Calculated properties

compound, symmetry, method, maximum magnetic moment on an individual atom [μB], magnetisation μ_0M [T]
CsMnGaF7, "C2, monoclinic", r²SCANh, 3.27, 0.31